DFT results

[r2SCAN molecular dynamics] Mo(100) without adsorbates, recoil ejection of Mo from the surface, kick 25° from the outward normal at a random open azimuth to the Mo atom, which has 9 Mo-Mo bonds to the surface and is outermost, 0.79 nm² cell at 0 K, one trajectory after a recoil of 8.699 eV: max. Mo restoring force = 3.56 eV/Å, vertical rise Δz of Mo at maximum force = 0.52 Å, off-normal flight angle at the point of Mo escape = 70 degrees, in-plane Ek of the Mo recoil as it escapes the surface = 1.92 eV, slab kinetic energy as the Mo atom clears the surface = 0.23 eV, maximum displacement magnitude among slab atoms when the Mo recoil has just cleared the surface = 0.44 Å